MACE-MPA-0 (machine-learned potential) run on A15 IrNb3, ε_biax = +0.5% in the (001) plane (remark: without LO-TO splitting) finished: ω_max(Γ) = 237 1/cm
r²SCAN run on As2In6P3Sb (P3m1, #156) (remark: without LO-TO splitting) finished: ω_max(Γ) = 324 1/cm
GGA-PBEsol run on C49 HfSi2, ε_biax = +1% in the (010) plane (remark: without LO-TO splitting) finished: ω_max(Γ) = 430 1/cm
PET-OMat-S (machine-learned potential) run on CGeSi (P3m1, #156), at 3 GPa (remark: without LO-TO splitting) finished: ω_max(Γ) = 726 1/cm
HSE run on MnOZr3 (Pm-3m, #221), uniaxial strain ε = -1% along [110] (remark: without LO-TO splitting) finished: ω_max(Γ) = 521 1/cm
r2SCAN+D3(BJ)-ATM run on RbHS (P21/m) (remark: without LO-TO splitting) finished: ω_max(Γ) = 2659 1/cm
rVV10 run on HfMoS4 (C2/c, #15) (remark: without LO-TO splitting) finished: ω_max(Γ) = 369 1/cm
GGA-PBEsol run on Ag2AuIn (F-43m) (remark: without LO-TO splitting) finished: ω_max(Γ) = 138 1/cm
rVV10 run on AlInTe3 (P21/m, #11), under +1.2% shear between [010] and [001] (remark: without LO-TO splitting) finished: ω_max(Γ) = 370 1/cm
PET-OMat-S (machine-learned potential) run on GeNi2 (P63/mmc, #194) (remark: without LO-TO splitting) finished: ω_max(Γ) = 292 1/cm
HSE run on CoV2 (I4/mcm, #140) (remark: without LO-TO splitting) finished: ω_max(Γ) = 359 1/cm
PET-MAD-S 1.6 (machine-learned potential) run on Cd5S2Se2Te (R3m, #160) (remark: without LO-TO splitting) finished: ω_max(Γ) = 237 1/cm
GGA-PBEsol run on CaOSZn (P63mc, #186), uniaxial strain ε = +1.5% along [11-20] (remark: without LO-TO splitting) finished: ω_max(Γ) = 602 1/cm
rVV10 run on L12 Ni3Pd (remark: without LO-TO splitting) finished: ω_max(Γ) = 259 1/cm
r2SCAN+D4 run on AlInO2 (I4mm, #107), uniaxial strain ε = +2% along [110] (remark: without LO-TO splitting) finished: ω_max(Γ) = 631 1/cm
r²SCAN run on AsCuNa2 (Cmcm, #63), uniaxial strain ε = -2% along [001] (remark: without LO-TO splitting) finished: ω_max(Γ) = 299 1/cm